Calculated properties

compound  case  theory  remark  E_vac(P+ face) − E_vac(P− face) [eV]
a free-standing (011) film of 8 cation layers cut from polar orthorhombic (Pca21) ZrO2  polar axis c, with 3 H2O taken up on each face and 1 × (H⁺ taken off on the positive face and H⁺ added on the negative face) per 38 Å² cell  r2SCAN on r2SCAN+rVV10 geometries  not checked against measurements; some molecules are loosely bound and turn easily; sensitive to the arrangement of H  -0.22
vacuum-separated Hf0.5Zr0.5O2 (100) slab containing 2 cation planes and constructed from the non-centrosymmetric orthorhombic structure (space group Pca2_1)  c as the polar axis, Hf layers alternating with Zr layers, each surface carrying 2 adsorbed H2O per 26 Å²  PBEsol on r2SCAN+rVV10 geometries  not checked against measurements; sensitive to the arrangement of H  -0.16
unsupported (011) thin film of polar orthorhombic HfO2 (space group Pmn21) with a thickness of 5 metal-atom layers  indexed on a 3.4 × 5.1 × 3.8 Å cell, with 1 × (OH⁻ added on the positive face and H⁺ added on the negative face) per 43 Å² cell, faces named by its polarization as cut  r2SCAN on r2SCAN+rVV10 geometries  not checked against measurements; the film left that phase as it relaxed, and what it became depends on the search; sensitive to the arrangement of H  -1.17